Simulation summary

Task: estimate the MACE-MPA-0 (machine-learned potential) result for monoclinic InCr2Sc6S3 (C2/m, monoclinic) (remark: not the ground state).
Answer: lowest optical phonon at the zone centre (negative if imaginary) 30.05 cm⁻¹

Task: estimate the SevenNet-l3i5+D3(BJ) (machine-learned potential) result for Ruddlesden-Popper ZrBa2O4 (I4/mmm, tetragonal) ((001) in-plane biaxial strain of -3%).
Answer: lowest optical phonon at the zone centre (negative if imaginary) 88.73 cm⁻¹

Task: estimate the MACE-MPA-0 (machine-learned potential) result for CdCo2O3 (P3m1) (remark: not the ground state).
Answer: lowest optical phonon at the zone centre (negative if imaginary) 50.40 cm⁻¹

Q: What does r2SCAN give for rhombohedral Au4PdY (R3m, rhombohedral)?
A: The lowest optical phonon at the zone centre (negative if imaginary) is 13.98 cm⁻¹.

Task: estimate the PBEsol result for tetragonal AlRhRuTa (I-4m2, tetragonal).
Answer: lowest optical phonon at the zone centre (negative if imaginary) 146.0 cm⁻¹

Task: estimate the PBEsol result for trigonal SnLi2STe2 (P3m1, trigonal).
Answer: lowest optical phonon at the zone centre (negative if imaginary) 46.13 cm⁻¹

Q: What does r2SCAN give for tetragonal HfZnN2 (I-42d, tetragonal) (+2.4% (001) biaxial strain, out-of-plane dimension fixed)?
A: The lowest optical phonon at the zone centre (negative if imaginary) is 138.6 cm⁻¹, the mean electronic relative permittivity is 6.216, the long-wavelength refractive index (mean over directions) is 2.493 and the birefringence (extraordinary less ordinary index) is 0.037.

Task: estimate the PBEsol result for Li2TiF6 (P-31m) (+3.38% shear strain between [0001] and [1-100]).
Answer: lowest optical phonon at the zone centre (negative if imaginary) 166.3 cm⁻¹, mean electronic relative permittivity 2.579 and long-wavelength refractive index (mean over directions) 1.606